* FeNi₄Zn₃ (P4/mmm, No. 123): DFT (r2SCAN) heat of formation -0.2 eV/atom
* Np₂N₂Se (P3̄m1, No. 164): DFT (r2SCAN) heat of formation -1.8 eV/atom
* Ce₂U₃O₁₀ (P1̄, No. 2): r2SCAN+U heat of formation -3.7 eV/atom
* C₁₈H₁₀N₂O₂S₂ (Cc, No. 9): r2SCAN+rVV10 heat of formation -0.1 eV/atom
* cobalt tellurite (CoTeO₃) (Pnma, No. 62): r2SCAN+U heat of formation -1.2 eV/atom
* ScFe₂Ge₂ (I4/mmm, No. 139): DFT (r2SCAN) heat of formation -0.4 eV/atom
* Ba2AgAl (P21/m): DFT (r2SCAN) heat of formation -0.2 eV/atom
* Sr₃Ag₅In₆ (Pmmn, No. 59): DFT (r2SCAN) heat of formation -0.4 eV/atom
* ZrMn₆Sn₆ (P6/mmm, No. 191): DFT (r2SCAN) heat of formation -0.1 eV/atom
* CsNaPo (P4/nmm, No. 129): r2SCAN+rVV10 heat of formation -1.1 eV/atom
* Ba₂Au₃Al₄Ge (P4̄m2, No. 115): DFT (r2SCAN) heat of formation -0.6 eV/atom
* Cs₂MgMnCl₆ (Fm3̄m, No. 225): r2SCAN+U+rVV10 heat of formation -2.1 eV/atom